Relaxed structures from a DFT study of Al(CH3CH(CH2)CH3)3 adsorbed on Al-terminated RuAl(100) precovered with 3.7 Cl per nm²

They can include metastable forms and reference structures, such as a clean host or a free molecule. Learned potentials proposed many of the starting structures, and made any amorphous part.

A slab (Al73C12Cl6H27Ru54), relaxed in rev-vdW-DF2 with the first 72 atoms held:
172
Lattice="12.6974 0 0 0 12.6974 0 0 0 32.5" pbc="T T F"
Al 0 0 6
Al 4.233 0 6
Al 8.465 0 6
Al 2.116 2.116 6
Al 6.349 2.116 6
Al 10.581 2.116 6
Al 0 4.233 6
Al 4.233 4.233 6
Al 8.465 4.233 6
Al 2.116 6.349 6
Al 6.349 6.349 6
Al 10.581 6.349 6
Al 0 8.465 6
Al 4.233 8.465 6
Al 8.465 8.465 6
Al 2.116 10.581 6
Al 6.349 10.581 6
Al 10.581 10.581 6
Ru 2.116 0 7.496
Ru 6.349 0 7.496
Ru 10.581 0 7.496
Ru 0 2.116 7.496
Ru 4.233 2.116 7.496
Ru 8.465 2.116 7.496
Ru 2.116 4.233 7.496
Ru 6.349 4.233 7.496
Ru 10.581 4.233 7.496
Ru 0 6.349 7.496
Ru 4.233 6.349 7.496
Ru 8.465 6.349 7.496
Ru 2.116 8.465 7.496
Ru 6.349 8.465 7.496
Ru 10.581 8.465 7.496
Ru 0 10.581 7.496
Ru 4.233 10.581 7.496
Ru 8.465 10.581 7.496
Al 0 0 8.993
Al 4.233 0 8.993
Al 8.465 0 8.993
Al 2.116 2.116 8.993
Al 6.349 2.116 8.993
Al 10.581 2.116 8.993
Al 0 4.233 8.993
Al 4.233 4.233 8.993
Al 8.465 4.233 8.993
Al 2.116 6.349 8.993
Al 6.349 6.349 8.993
Al 10.581 6.349 8.993
Al 0 8.465 8.993
Al 4.233 8.465 8.993
Al 8.465 8.465 8.993
Al 2.116 10.581 8.993
Al 6.349 10.581 8.993
Al 10.581 10.581 8.993
Ru 2.116 0 10.489
Ru 6.349 0 10.489
Ru 10.581 0 10.489
Ru 0 2.116 10.489
Ru 4.233 2.116 10.489
Ru 8.465 2.116 10.489
Ru 2.116 4.233 10.489
Ru 6.349 4.233 10.489
Ru 10.581 4.233 10.489
Ru 0 6.349 10.489
Ru 4.233 6.349 10.489
Ru 8.465 6.349 10.489
Ru 2.116 8.465 10.489
Ru 6.349 8.465 10.489
Ru 10.581 8.465 10.489
Ru 0 10.581 10.489
Ru 4.233 10.581 10.489
Ru 8.465 10.581 10.489
Al 2.105 2.112 11.938
Al 8.481 0.004 11.968
Al 6.359 2.12 11.957
Al 10.558 2.122 11.959
Al 8.458 4.216 11.994
Al 12.691 4.238 11.968
Al 4.24 4.259 11.969
Al 6.345 6.336 11.959
Al 10.586 6.344 11.951
Al 2.114 6.383 11.978
Al 0.033 8.46 11.986
Al 4.212 8.486 12.01
Al 8.463 8.464 11.968
Al 2.125 10.56 12.004
Al 6.331 10.567 11.961
Al 10.585 10.582 11.951
Al 0.01 12.69 11.955
Al 4.238 12.685 11.975
Ru 4.231 2.155 13.446
Ru 2.146 0.019 13.53
Ru 6.392 -0.001 13.459
Ru 10.566 0.003 13.49
Ru 12.685 2.138 13.48
Ru 2.113 4.225 13.494
Ru 6.341 4.188 13.547
Ru 10.572 4.229 13.516
Ru 8.47 6.336 13.49
Ru 12.691 6.322 13.519
Ru 4.233 6.356 13.503
Ru 6.378 8.458 13.516
Ru 10.561 8.461 13.493
Ru 0.01 10.579 13.525
Ru 8.461 10.576 13.515
Ru 8.428 2.105 13.564
Ru 4.223 10.607 13.586
Ru 2.143 8.496 13.807
Al 12.68 0.03 14.727
Al 2.118 2.132 14.746
Al 6.367 6.312 14.737
Al 10.562 2.118 14.768
Al 2.117 6.275 14.781
Al 10.566 6.338 14.77
Al 12.619 8.437 14.795
Al 6.354 10.594 14.772
Al 10.573 10.586 14.753
Al 4.312 0.073 14.857
Al 6.29 2.061 14.887
Al 4.356 8.464 14.92
Al 2.089 10.707 14.943
Al 8.458 4.228 14.991
Al 12.686 4.209 14.958
Al 4.22 4.258 14.957
Al 8.476 8.447 14.959
Al 8.486 12.68 14.976
H 5.112 7.795 16.649
H 2.201 11.802 16.645
Al 2.365 8.772 16.713
Cl 5.129 0.975 16.864
Cl 12.629 3.921 17.136
Cl 4.036 4.44 17.141
H 0.849 6.691 17.109
Cl 8.696 8.292 17.142
Cl 8.443 4.269 17.167
H 12.637 8.18 17.169
H 6.497 9.94 17.161
C 2.191 10.837 17.21
Cl 8.723 12.561 17.153
C 4.284 8.184 17.296
H 12.068 10.415 17.338
H 12.325 12.182 17.266
C 0.887 7.708 17.554
H 3.212 10.867 17.627
H 5.106 10.97 17.646
H 3.921 7.206 17.676
C 12.438 11.283 17.907
C 5.786 10.173 17.978
C 5.062 8.907 18.436
C 1.187 11.116 18.363
H 1.613 0.557 18.476
H 5.852 8.197 18.745
H 6.407 10.592 18.784
H 11.765 11.436 18.764
H 11.556 6.401 18.926
H 1.224 5.406 19.133
C 0.72 7.522 19.085
H 11.318 8.153 19.135
H 1.213 10.263 19.062
C 1.639 12.366 19.131
H 2.635 6.461 19.313
C 11.942 7.297 19.439
H 3.398 9.889 19.494
H 2.667 12.261 19.508
C 1.574 6.35 19.578
H 1.058 8.433 19.611
C 4.206 9.166 19.679
H 0.977 12.564 19.988
H 3.752 8.237 20.05
H 11.812 7.149 20.522
H 4.83 9.58 20.486
H 1.508 6.259 20.673

A slab (Al73C12Cl6H27Ru54), relaxed in rev-vdW-DF2 with the first 72 atoms held:
172
Lattice="12.6974 0 0 0 12.6974 0 0 0 32.5" pbc="T T F"
Al 0 0 6
Al 4.233 0 6
Al 8.465 0 6
Al 2.116 2.116 6
Al 6.349 2.116 6
Al 10.581 2.116 6
Al 0 4.233 6
Al 4.233 4.233 6
Al 8.465 4.233 6
Al 2.116 6.349 6
Al 6.349 6.349 6
Al 10.581 6.349 6
Al 0 8.465 6
Al 4.233 8.465 6
Al 8.465 8.465 6
Al 2.116 10.581 6
Al 6.349 10.581 6
Al 10.581 10.581 6
Ru 2.116 0 7.496
Ru 6.349 0 7.496
Ru 10.581 0 7.496
Ru 0 2.116 7.496
Ru 4.233 2.116 7.496
Ru 8.465 2.116 7.496
Ru 2.116 4.233 7.496
Ru 6.349 4.233 7.496
Ru 10.581 4.233 7.496
Ru 0 6.349 7.496
Ru 4.233 6.349 7.496
Ru 8.465 6.349 7.496
Ru 2.116 8.465 7.496
Ru 6.349 8.465 7.496
Ru 10.581 8.465 7.496
Ru 0 10.581 7.496
Ru 4.233 10.581 7.496
Ru 8.465 10.581 7.496
Al 0 0 8.993
Al 4.233 0 8.993
Al 8.465 0 8.993
Al 2.116 2.116 8.993
Al 6.349 2.116 8.993
Al 10.581 2.116 8.993
Al 0 4.233 8.993
Al 4.233 4.233 8.993
Al 8.465 4.233 8.993
Al 2.116 6.349 8.993
Al 6.349 6.349 8.993
Al 10.581 6.349 8.993
Al 0 8.465 8.993
Al 4.233 8.465 8.993
Al 8.465 8.465 8.993
Al 2.116 10.581 8.993
Al 6.349 10.581 8.993
Al 10.581 10.581 8.993
Ru 2.116 0 10.489
Ru 6.349 0 10.489
Ru 10.581 0 10.489
Ru 0 2.116 10.489
Ru 4.233 2.116 10.489
Ru 8.465 2.116 10.489
Ru 2.116 4.233 10.489
Ru 6.349 4.233 10.489
Ru 10.581 4.233 10.489
Ru 0 6.349 10.489
Ru 4.233 6.349 10.489
Ru 8.465 6.349 10.489
Ru 2.116 8.465 10.489
Ru 6.349 8.465 10.489
Ru 10.581 8.465 10.489
Ru 0 10.581 10.489
Ru 4.233 10.581 10.489
Ru 8.465 10.581 10.489
Al 8.459 8.485 11.947
Al 8.458 0.03 11.966
Al 2.116 2.078 11.976
Al 6.345 2.088 11.954
Al 10.579 2.135 11.964
Al 4.215 4.232 11.96
Al 8.474 4.248 11.98
Al 12.674 4.224 11.979
Al 2.124 6.347 11.95
Al 6.359 6.332 11.954
Al 10.597 6.34 11.965
Al 4.225 8.471 11.956
Al 12.689 8.467 11.961
Al 2.132 10.608 12.006
Al 6.338 10.573 11.969
Al 10.607 10.584 11.953
Al 0.021 12.689 12
Al 4.208 12.691 11.999
Ru 10.552 0.006 13.514
Ru 4.23 2.132 13.512
Ru 12.689 2.118 13.5
Ru 8.452 2.153 13.507
Ru 2.102 4.235 13.481
Ru 6.321 4.22 13.462
Ru 4.271 6.318 13.529
Ru 12.687 6.314 13.514
Ru 8.498 6.396 13.484
Ru 2.114 8.444 13.491
Ru 6.361 8.421 13.468
Ru 10.538 8.456 13.488
Ru 0.02 10.583 13.549
Ru 8.476 10.622 13.465
Ru 6.375 12.659 13.547
Ru 10.568 4.285 13.588
Ru 4.263 10.574 13.575
Ru 2.09 12.663 13.819
Al 10.56 2.152 14.746
Al 4.261 8.425 14.744
Al 12.656 8.432 14.734
Al 4.308 0.026 14.827
Al 6.347 2.116 14.756
Al 2.105 2.191 14.782
Al 2.119 6.332 14.753
Al 10.583 10.567 14.752
Al 12.57 0.016 14.916
Al 8.409 4.301 14.882
Al 6.426 6.283 14.867
Al 8.434 8.528 14.874
Al 2.156 10.443 14.916
Al 6.422 10.501 14.87
Al 8.467 0.05 14.959
Al 0.004 4.208 14.979
Al 4.205 4.236 14.957
Al 10.598 6.398 14.987
H 2.038 9.317 16.591
H 11.826 0.677 16.672
Al 1.839 12.327 16.729
Cl 7.475 5.276 16.852
Cl 7.52 9.416 16.872
H 10.359 11.165 17.026
H 4.282 0.22 17.097
Cl 8.39 0.383 17.147
H 3.345 1.697 17.14
Cl 0.219 3.902 17.15
Cl 4.031 4.421 17.141
Cl 10.811 6.939 17.116
C 1.947 10.256 17.191
C 12.609 0.201 17.315
H 4.501 8.981 17.385
C 3.349 0.665 17.549
H 11.722 10.085 17.514
H 0.892 10.183 17.504
H 4.708 10.743 17.552
H 0.293 1.133 17.783
C 11.046 10.885 17.851
C 4.325 9.844 18.058
H 2.487 7.802 18.411
C 2.849 9.954 18.417
C 11.771 12.126 18.38
H 10.392 10.452 18.623
H 10.972 0.131 18.682
H 5.328 2.136 18.825
H 5.773 0.414 18.922
H 4.942 9.668 18.952
C 3.622 0.805 19.067
C 2.373 8.662 19.095
H 2.742 10.776 19.145
H 2.887 2.847 19.238
C 5.087 1.18 19.317
H 1.313 8.719 19.383
H 1.629 1.627 19.501
H 0.667 11.072 19.473
C 12.561 11.801 19.65
H 3.43 12.539 19.57
C 2.689 1.857 19.676
H 2.963 8.448 19.998
H 0.315 0.009 20.081
H 5.289 1.293 20.393
H 11.892 11.368 20.409
H 2.843 1.927 20.764

A slab (Al73C12Cl6H27Ru54), relaxed in rev-vdW-DF2 with the first 72 atoms held:
172
Lattice="12.6974 0 0 0 12.6974 0 0 0 32.5" pbc="T T F"
Al 0 0 6
Al 4.233 0 6
Al 8.465 0 6
Al 2.116 2.116 6
Al 6.349 2.116 6
Al 10.581 2.116 6
Al 0 4.233 6
Al 4.233 4.233 6
Al 8.465 4.233 6
Al 2.116 6.349 6
Al 6.349 6.349 6
Al 10.581 6.349 6
Al 0 8.465 6
Al 4.233 8.465 6
Al 8.465 8.465 6
Al 2.116 10.581 6
Al 6.349 10.581 6
Al 10.581 10.581 6
Ru 2.116 0 7.496
Ru 6.349 0 7.496
Ru 10.581 0 7.496
Ru 0 2.116 7.496
Ru 4.233 2.116 7.496
Ru 8.465 2.116 7.496
Ru 2.116 4.233 7.496
Ru 6.349 4.233 7.496
Ru 10.581 4.233 7.496
Ru 0 6.349 7.496
Ru 4.233 6.349 7.496
Ru 8.465 6.349 7.496
Ru 2.116 8.465 7.496
Ru 6.349 8.465 7.496
Ru 10.581 8.465 7.496
Ru 0 10.581 7.496
Ru 4.233 10.581 7.496
Ru 8.465 10.581 7.496
Al 0 0 8.993
Al 4.233 0 8.993
Al 8.465 0 8.993
Al 2.116 2.116 8.993
Al 6.349 2.116 8.993
Al 10.581 2.116 8.993
Al 0 4.233 8.993
Al 4.233 4.233 8.993
Al 8.465 4.233 8.993
Al 2.116 6.349 8.993
Al 6.349 6.349 8.993
Al 10.581 6.349 8.993
Al 0 8.465 8.993
Al 4.233 8.465 8.993
Al 8.465 8.465 8.993
Al 2.116 10.581 8.993
Al 6.349 10.581 8.993
Al 10.581 10.581 8.993
Ru 2.116 0 10.489
Ru 6.349 0 10.489
Ru 10.581 0 10.489
Ru 0 2.116 10.489
Ru 4.233 2.116 10.489
Ru 8.465 2.116 10.489
Ru 2.116 4.233 10.489
Ru 6.349 4.233 10.489
Ru 10.581 4.233 10.489
Ru 0 6.349 10.489
Ru 4.233 6.349 10.489
Ru 8.465 6.349 10.489
Ru 2.116 8.465 10.489
Ru 6.349 8.465 10.489
Ru 10.581 8.465 10.489
Ru 0 10.581 10.489
Ru 4.233 10.581 10.489
Ru 8.465 10.581 10.489
Al 10.57 2.119 11.948
Al 4.232 0.019 11.993
Al 2.128 2.111 11.967
Al 6.33 2.098 11.959
Al 0.007 4.25 11.97
Al 4.243 4.218 11.956
Al 8.495 4.243 11.965
Al 10.569 6.345 11.982
Al 2.091 6.36 11.951
Al 6.365 6.36 11.962
Al 12.693 8.448 11.986
Al 4.24 8.491 11.964
Al 8.469 8.457 11.994
Al 2.116 10.597 11.964
Al 6.343 10.567 11.968
Al 10.577 10.57 11.959
Al 0.008 12.68 11.96
Al 8.456 12.691 11.974
Ru 6.362 4.228 13.447
Ru 4.23 6.358 13.448
Ru 0.002 2.116 13.457
Ru 8.459 2.093 13.505
Ru 2.153 4.239 13.477
Ru 10.621 4.228 13.541
Ru 10.588 8.448 13.537
Ru 2.103 8.474 13.518
Ru 4.225 10.615 13.526
Ru 8.457 10.584 13.514
Ru 12.691 10.555 13.514
Ru 6.345 12.692 13.527
Ru 10.56 12.69 13.51
Ru 2.134 0.039 13.563
Ru 4.203 2.138 13.585
Ru 12.687 6.341 13.573
Ru 8.438 6.357 13.592
Ru 6.364 8.434 13.568
Al 2.13 6.349 14.749
Al 12.689 12.691 14.746
Al 6.344 2.119 14.76
Al 10.587 2.103 14.754
Al 8.473 4.205 14.76
Al 10.565 6.335 14.838
Al 4.226 8.479 14.773
Al 2.109 10.598 14.775
Al 6.344 10.575 14.775
Al 10.572 10.571 14.771
Al 2.067 2.175 14.913
Al 0.076 4.193 14.881
Al 4.282 4.277 14.872
Al 6.287 6.286 14.887
Al 4.247 0.027 15.007
Al -0.001 8.457 14.995
Al 8.482 8.486 14.959
Al 8.449 12.69 14.981
Cl 1.065 3.18 16.885
Cl 5.187 5.196 16.866
H 10.032 5.891 17.147
Cl 4.174 0.122 17.188
Cl 8.517 0.098 17.162
H 8.921 3.601 17.168
Cl 0.117 8.537 17.178
Cl 8.737 8.872 17.169
H 5.973 9.262 17.24
H 10.712 3.452 17.276
H 4.575 8.155 17.398
H 4.342 9.939 17.554
C 9.811 3.835 17.791
C 5.021 9.1 17.777
C 9.899 5.327 18.12
H 7.749 5.496 18.105
H 12.056 5.245 18.477
H 9.679 3.249 18.715
C 8.59 5.806 18.757
C 11.139 5.608 18.967
H 11.258 6.683 19.157
H 5.73 6.879 19.177
Al 8.163 7.683 19.314
C 5.293 8.997 19.285
H 6.829 10.548 19.277
C 6.183 7.786 19.618
H 5.191 11.16 19.6
H 8.441 5.206 19.681
H 10.444 8.684 19.828
H 4.306 8.862 19.77
C 5.877 10.32 19.786
H 11.051 5.096 19.939
H 9.198 9.893 20.076
C 9.456 8.84 20.303
H 6.121 7.617 20.714
H 6.079 10.274 20.866
H 10.85 6.888 21.728
C 9.61 8.688 21.83
H 9.116 6.564 21.967
C 9.942 7.249 22.233
H 10.46 9.32 22.157
H 8.133 10.221 22.32
H 7.493 8.562 22.352
C 8.374 9.181 22.586
H 10.101 7.163 23.319
H 8.532 9.136 23.674

A slab (Al73C12Cl6H27Ru54), relaxed in rev-vdW-DF2 with the first 72 atoms held:
172
Lattice="12.6974 0 0 0 12.6974 0 0 0 32.5" pbc="T T F"
Al 0 0 6
Al 4.233 0 6
Al 8.465 0 6
Al 2.116 2.116 6
Al 6.349 2.116 6
Al 10.581 2.116 6
Al 0 4.233 6
Al 4.233 4.233 6
Al 8.465 4.233 6
Al 2.116 6.349 6
Al 6.349 6.349 6
Al 10.581 6.349 6
Al 0 8.465 6
Al 4.233 8.465 6
Al 8.465 8.465 6
Al 2.116 10.581 6
Al 6.349 10.581 6
Al 10.581 10.581 6
Ru 2.116 0 7.496
Ru 6.349 0 7.496
Ru 10.581 0 7.496
Ru 0 2.116 7.496
Ru 4.233 2.116 7.496
Ru 8.465 2.116 7.496
Ru 2.116 4.233 7.496
Ru 6.349 4.233 7.496
Ru 10.581 4.233 7.496
Ru 0 6.349 7.496
Ru 4.233 6.349 7.496
Ru 8.465 6.349 7.496
Ru 2.116 8.465 7.496
Ru 6.349 8.465 7.496
Ru 10.581 8.465 7.496
Ru 0 10.581 7.496
Ru 4.233 10.581 7.496
Ru 8.465 10.581 7.496
Al 0 0 8.993
Al 4.233 0 8.993
Al 8.465 0 8.993
Al 2.116 2.116 8.993
Al 6.349 2.116 8.993
Al 10.581 2.116 8.993
Al 0 4.233 8.993
Al 4.233 4.233 8.993
Al 8.465 4.233 8.993
Al 2.116 6.349 8.993
Al 6.349 6.349 8.993
Al 10.581 6.349 8.993
Al 0 8.465 8.993
Al 4.233 8.465 8.993
Al 8.465 8.465 8.993
Al 2.116 10.581 8.993
Al 6.349 10.581 8.993
Al 10.581 10.581 8.993
Ru 2.116 0 10.489
Ru 6.349 0 10.489
Ru 10.581 0 10.489
Ru 0 2.116 10.489
Ru 4.233 2.116 10.489
Ru 8.465 2.116 10.489
Ru 2.116 4.233 10.489
Ru 6.349 4.233 10.489
Ru 10.581 4.233 10.489
Ru 0 6.349 10.489
Ru 4.233 6.349 10.489
Ru 8.465 6.349 10.489
Ru 2.116 8.465 10.489
Ru 6.349 8.465 10.489
Ru 10.581 8.465 10.489
Ru 0 10.581 10.489
Ru 4.233 10.581 10.489
Ru 8.465 10.581 10.489
Al 4.227 8.467 11.945
Al 6.354 10.571 11.948
Al 0.017 0.022 12.018
Al 2.103 2.101 12.013
Al 6.345 2.132 11.951
Al 10.606 2.102 11.969
Al 0.002 4.23 11.988
Al 4.225 4.22 11.961
Al 8.457 4.23 11.972
Al 2.12 6.336 11.962
Al 6.366 6.35 11.971
Al 10.581 6.349 11.957
Al 8.456 8.451 11.963
Al 12.687 8.473 11.962
Al 2.116 10.613 11.975
Al 10.588 10.596 11.957
Al 4.201 12.694 11.973
Al 8.477 12.691 11.963
Ru 6.372 -0.001 13.48
Ru 4.225 2.109 13.492
Ru 8.465 2.097 13.489
Ru 10.568 4.235 13.466
Ru 6.372 4.259 13.532
Ru 4.248 6.347 13.465
Ru 0.027 6.373 13.525
Ru 2.077 8.435 13.48
Ru 6.339 8.442 13.519
Ru 10.586 8.46 13.474
Ru 0.001 10.591 13.511
Ru 4.242 10.568 13.491
Ru 8.468 10.587 13.504
Ru 10.552 0.002 13.562
Ru 0.021 2.143 13.581
Ru 2.084 4.269 13.55
Ru 8.451 6.314 13.555
Ru 2.109 0.026 13.828
Al 6.349 2.135 14.741
Al 4.241 4.248 14.744
Al 10.573 2.152 14.778
Al 10.596 6.338 14.76
Al 4.198 8.431 14.756
Al 8.473 8.454 14.755
Al 2.126 10.476 14.765
Al 6.359 10.567 14.759
Al 10.583 10.551 14.77
Al 4.334 12.674 14.785
Al 12.603 0.019 14.923
Al 2.174 2.279 14.987
Al 8.483 4.185 14.973
Al 12.641 4.288 14.963
Al 2.156 6.366 14.955
Al 6.335 6.351 14.992
Al 12.665 8.476 14.955
Al 8.431 12.69 14.968
Al 2.046 0.236 16.594
H 11.883 12.501 16.742
H 3.841 3.945 16.851
H 5.169 1.714 16.98
H 2.954 9.96 16.979
Cl 8.679 3.734 17.108
Cl 12.285 4.558 17.126
Cl 2.595 6.808 17.066
Cl 12.235 8.822 17.099
Cl 7.973 12.399 17.114
C 2.385 2.351 17.156
H 1.534 3.061 17.152
Cl 6.286 6.47 17.171
H 4.503 12.187 17.151
H 5.464 10.044 17.274
C 0.136 12.615 17.331
C 3.63 3.152 17.624
C 3.504 11.989 17.613
H 0.217 11.581 17.721
C 4.914 2.359 17.841
H 10.334 1.119 17.86
C 3.397 10.474 17.875
H 5.764 3.034 18.025
H 2.106 1.757 18.053
C 4.773 9.85 18.116
H 12.637 1.927 18.166
H 4.717 8.761 18.258
C 12.421 0.891 18.475
H 3.598 12.508 18.586
C 10.918 0.82 18.744
H 4.822 1.691 18.712
H 2.39 4.548 18.768
C 3.293 3.938 18.899
H 1.455 10.524 18.905
H 5.238 10.299 19.009
H 10.61 12.496 19.018
C 2.474 10.147 19.051
H 4.123 4.604 19.176
H 2.404 9.059 19.192
H 1.592 0.59 19.626
H 10.633 1.5 19.562
H 3.123 3.232 19.73
C 0.498 0.59 19.761
H 2.875 10.593 19.977
H 0.224 12.293 20.149
H 0.26 1.334 20.535
